Calculated properties

* otherwise unpassivated Si(001)-(2×1), reaction SnH2* → Sn* + H2(g) (elimination from an adsorbed fragment; the group's H leaves with one of its own H atoms) bridging neighbouring atoms of two dimers in one row (Si and Si), 2.36 nm² surface cell: HSE06-D3(BJ)//r2SCAN+rVV10 (remark: not checked against measurements; a state with two lone dangling bonds may have a lower, spin-polarized form) activation barrier 1.77 eV, reverse barrier height with respect to the products in their adsorbed state 1.49 eV
* C (Fd-3m), Zr on C's site, neutral: r2SCAN on-site spring constant k_min of zirconium in the most compliant direction 23.3 eV/Å², Zr self-force constant in the principal direction of intermediate stiffness 63.9 eV/Å², on-site IFC of Zr (stiffest axis) 63.9 eV/Å²
* β-Si3N4(0001) with 6.0 NH2 and 6.0 NH per nm², reaction Hf-N-H* + WF6 → Hf-N-WF5* + HF (next cycle's ligand exchange; following N-H* + HfCl4 → N-HfCl3* + HCl and then N-HfCl3* + NH3 → N-HfCl2(NH2)* + HCl and then N-HfCl2(NH2)* + NH3 → N-HfCl(NH2)2* + HCl and then N-HfCl(NH2)2* + NH3 → N-Hf(NH2)3* + HCl; the grafted Hf is bonded to one N and two NH2 of the surface), 1.50 nm² cell: HSE06-D3(BJ)//r2SCAN+rVV10 (remark: not checked against measurements; other bonds change too) energy of the separated products relative to the separated reactants -1.90 eV, E_rxn with the gaseous product still adsorbed, relative to the separated reactants -2.20 eV, E_des (product) 0.30 eV
* reaction [Sc(H₂O)₇]³⁺ + C₃H₂O₄²⁻ ⇌ [Sc(C₃H₂O₄)(H₂O)₄]⁺ + 3 H₂O in aqueous solution, ligand, in any protonation state: malonate: ωB97M-V/SMD//B3LYP-D4 with 12 explicit outer waters (remark: this method missed its lab check; the method's mean absolute error on like measurements is 1.8 log units) log10 of the stability constant at 25 °C 12.0, standard Gibbs free energy of reaction at 25 °C -68.2 kJ mol⁻¹